crystal & case & functional & shortest Cl(adsorbate)-In(surface) bond length [Å] & shortest B(adsorbate)-O(surface) bond length [Å] & shortest H···Cl hydrogen-bond distance (surface O-H donor) [Å] & largest-magnitude change in B-Cl bond length on adsorption (signed) [Å] \\
\hline
BCl3 adsorbed at the hydroxylated (111) facet of bixbyite-structured In2O3 bearing 3.4 bridging OH groups per nm² & coverage 0.56 per nm², intact & r²SCAN+rVV10 & 2.76 & 1.41 & 2.44 & 0.201 \\